r2SCAN+rVV10 predicts that K3SbSe3S (space group R3c) has a flatness of the equilibrium shape of 1 and a mean surface energy of the equilibrium shape of 0.35 J/m².